First-principles data

C4H14F5InN2 [Ibam]; r2SCAN+rVV10; shear modulus 13.2 GPa; Young's modulus (Y) 35.0 GPa; Poisson's ratio ν 0.32; density ρ 2.31 g/cc; bulk modulus of elasticity 28.8 GPa; universal elastic anisotropy index 1.7
CaPt$_2$GaAl [No. 119]; r²SCAN; ε″ (interband, 0.5 eV) 63; ε″ (interband, 0.75 eV) 39; ε″ (interband, 1 eV) 33; ε″ (interband, 1.25 eV) 30; ε″ (interband, 1.5 eV) 23; ε″ (interband, 2 eV) 12
Hf$_3$AlN [No. 63]; r²SCAN; shear modulus 107 GPa; Young's modulus (Y) 264 GPa; Poisson's ratio ν 0.23; density ρ 11.5 g/cc; bulk modulus of elasticity 162 GPa; universal elastic anisotropy index 0.25; vs measured: Hf3AlN (phase not stated): shear modulus 100 GPa (ceramic), Young's modulus 246 GPa (ceramic), density 11.2 g/cm³ (ceramic), bulk modulus 149 GPa (ceramic)
Ca$_8$Mg$_2$Pt [No. 12]; r²SCAN; calculated bandgap energy 0.00 eV
NaCa2EuF8 [I4/mmm]; r²SCAN; magnetic moment at the Eu site 5.92 μ_B
La$_2$Zn$_4$SnGe$_3$ [No. 115]; r²SCAN; spectral reflectance R(λ) at 450 nm 58 %; spectral reflectance R(λ) at 550 nm 60 %; spectral reflectance R(λ) at 633 nm 60 %; spectral reflectance R(λ) at 650 nm 61 %
Cs$_2$KNbTe$_4$ [No. 121]; r2SCAN+rVV10; m$_e$* 0.90 m_e
Ti$_6$Co$_2$Rh [No. 71]; r²SCAN; calculated bandgap energy 0.00 eV
indium tantalate [No. 109]; r²SCAN; oxygen 2p occupation number per atom 4.9; O 2p-band center vs. VBM (occupied states) -2.32 eV
Sc$_2$Ru$_3$Sn [No. 164]; r²SCAN; plasma frequency 4.59 eV; rms Fermi velocity ⟨v_F²⟩^(1/2) 4.42 ×10⁵ m/s; interconnect figure of merit ρλ 11.4 ×10⁻¹⁶ Ω m²; minimum plasma frequency 4.35 eV; highest plasma frequency ω$_p$ in any direction 4.70 eV; best-axis ρλ 11.0 ×10⁻¹⁶ Ω m²
Ag8InGa4 [C2/m]; r²SCAN; optical absorption per unit volume of a small spherical particle in water between 400 and 700 nm 13 μm²/μm³; optical absorption per unit volume of a small spherical particle in water between 700 and 1350 nm 2.0 μm²/μm³
K4Mg3F10 [I4/mmm]; r2SCAN shifted to the HSE06 gap; static refractive index n(0) 1.40; ion-clamped dielectric constant 1.97; index of refraction at 589 nm 1.41; Δn(λ → ∞) 0.000; 589 nm birefringence 0.000; constringence 120
CsK$_2$CuF$_6$ [No. 14]; r²SCAN; principal component of the electric field gradient at the cesium site -11.5 ×10²¹ V/m²; asymmetry parameter η of the Cs EFG tensor 0.96; Cs quadrupolar coupling magnitude 0.958 MHz; highest Cs NQR frequency 0.185 MHz; principal component of the electric field gradient at the potassium site 2.14 ×10²¹ V/m²; asymmetry parameter η of the K EFG tensor 0.59
BaDyCuTe3 [Cmcm]; r2SCAN+rVV10 shifted to the HSE06 gap; static refractive index n(0) 2.84; ion-clamped dielectric constant 8.08; index of refraction at 589 nm 3.25; Δn(λ → ∞) 0.095; 589 nm birefringence 0.103; lowest photon energy with direct absorption coefficient α$_{dir}$ ≥ 1 μm⁻¹ 1.87 eV
Fe$_2$PoCl$_8$ [No. 12]; r2SCAN+U+rVV10; shortest Fe–Cl distance 2.19 angstrom; shortest Po–Cl distance 2.62 angstrom
C$_9$H$_{10}$HoNO$_9$ [No. 2]; r2SCAN+rVV10; shortest Ho–O distance 2.24 angstrom
Ga2Br2Cl [P-1]; r2SCAN+rVV10; Cl 3p-band center vs. VBM (occupied states) -3.91 eV
UCdBi$_2$ [No. 123]; r2SCAN+rVV10; ħω_p (intraband, unscreened) 4.10 eV; ħω of the lowest plasmon 13.99 eV; quasi-static Q$_{LSPR}$ (−ε$_1$/ε$_2$) at 633 nm 0.32; percentage of solar radiation absorbed by an opaque slab 36 %; light transmittance τ$_v$ of a 10 nm layer 28 %; average interband ε₂ between 800 and 2500 nm 56
LaAg$_2$Ga$_2$ [No. 139]; r²SCAN; volume 21.1 A^3/atom
Ba2Al6O11 [Pnnm]; HSE; calculated direct band gap 5.99 eV; calculated band-gap energy (incl. SOC) 5.97 eV
MgNi$_2$O$_4$ [No. 57]; r2SCAN+U; magnetization M 0.29 μB/atom
niobium ditelluride [No. 194]; r2SCAN+rVV10; net magnetization 0.12 T; spin polarization P at the Fermi energy -30 %
SrNi$_2$In$_3$ [No. 63]; r²SCAN; principal component of the electric field gradient at the strontium site -3.54 ×10²¹ V/m²; asymmetry parameter η of the Sr EFG tensor 0.22; Sr quadrupolar coupling magnitude 26.1 MHz; highest Sr NQR frequency 4.33 MHz; principal component of the electric field gradient at the nickel site 1.49 ×10²¹ V/m²; asymmetry parameter η of the Ni EFG tensor 0.05
C$_4$H$_{18}$Ca$_2$Cl$_4$O$_8$ [No. 14]; r2SCAN+rVV10; average Bader volume per Ca atom 12.4 Å^3; average Bader volume per H atom 3.5 Å^3; average Bader volume per C atom 6.8 Å^3; average Bader volume per O atom 16.6 Å^3; average Bader volume per Cl atom 32.4 Å^3